Simulation summary

transition-state theory on rev-vdW-DF2//r²SCAN+rVV10 predicts that the reaction [C4H9S]* + LaCp3 → C5H5* + [C4H9S]La(C5H5)2 (LaCp3 = tris(cyclopentadienyl)lanthanum) at a full inhibitor layer of butanethiol (bound by BuSH + OH* → C4H9S* + H2O; 3.3 per nm²), less one molecule per cell, on amorphous HfO2 film surface with an areal OH density of 6.7/nm² (1.19 nm² periodic slab, gas held at 10 Pa) (remark: not checked against measurements; no saddle was found; one patch of a glass that a learned potential made; the products lie above the transition state; with estimated vibrations) has a log10 of the net rate per site in s⁻¹ at 150 °C, ignoring competing reactions of -17.7, a log10 of the net rate per site in s⁻¹ at 250 °C, ignoring competing reactions of -12.8 and a log10 of the net rate per site in s⁻¹ at 350 °C, ignoring competing reactions of -9.8. transition-state theory on rev-vdW-DF2//r²SCAN+rVV10 gives the reaction Ru(tmm)(CO)3 → Ru(tmm)(CO)2* + CO* (Ru(tmm)(CO)3 = tricarbonyl(trimethylenemethane)ruthenium) at a full inhibitor layer of phenol (bound by phenol → C6H5O* + ½ H2; 5.6 per nm²) on bare TiN(100) (1.78 nm² cell, gas at 10 Pa) (remark: not checked against measurements; a surface atom is drawn up, over an unknown barrier; from a constrained structure, not a true saddle; with estimated vibrations) a k_B T² d ln k/dT for the reaction from the adsorbed state at 250 °C of 5.99 eV, a log k (base 10, k in s⁻¹) for the surface reaction from the adsorbed state at 250 °C of -46.4 and a base-10 logarithm of the reactive sticking coefficient, 250 °C of -61.6. transition-state theory on rev-vdW-DF2//r²SCAN+rVV10 gives the reaction O-H* + Ru(acac)3 → O-Ru(acac)2* + Hacac (Ru(acac)3 = tris(acetylacetonato)ruthenium) at a full inhibitor layer of (dimethylamino)trimethylsilane (bound by SiMe3(NMe2) + H* → SiC3H9* + C2H7N; 0.7 per nm²) on methylated a-SiO2 representing SiOCH, with surface densities of 2.8 nm⁻² for Si-CH3 and 1.4 nm⁻² for OH (1.45 nm² periodic slab, gas held at 10 Pa) (remark: not checked against measurements; an unconfirmed saddle; one patch of a glass that a learned potential made; the slab may have a lower form; with estimated vibrations) a base-10 logarithm of the reactive sticking coefficient, 250 °C of -17.0. transition-state theory on optB88-vdW//r²SCAN+rVV10 gives the reaction [C6H5S]* + Ru(tmm)(CO)3 → [C6H5S]Ru(tmm)(CO)2* + CO (Ru(tmm)(CO)3 = tricarbonyl(trimethylenemethane)ruthenium) at a full inhibitor layer of benzenethiol (bound by PhSH → C6H5S* + ½ H2; 1.9 per nm²) on bare Ru(0001) (1.57 nm² cell, gas at 10 Pa) (remark: not checked against measurements; from a constrained structure, not a true saddle; with estimated vibrations) a log k (base 10, k in s⁻¹) for the surface reaction from the adsorbed state at 250 °C of 2.2.